SnGe₉ (Imm2) by PET-OMat-S (machine-learned potential) (remark: without LO-TO splitting) => top zone-centre optical mode 270 1/cm
Zn₃S₂Se (I4̄m2) by MACE-MPA-0 (machine-learned potential) => wavenumber of the lowest-lying optical phonon at the Brillouin zone centre (negative if imaginary) 71.72 1/cm